Calculated properties

We ran r2SCAN on Fe3Ni2Pd (Cmmm) and found that its states at the Fermi level per eV per atom of its element (Fe 3d) is 0.58, its states at the Fermi level per eV per atom of its element (Ni 3d) is 0.36 and its states at the Fermi level per eV per atom of its element (Pd 4d) is 0.17.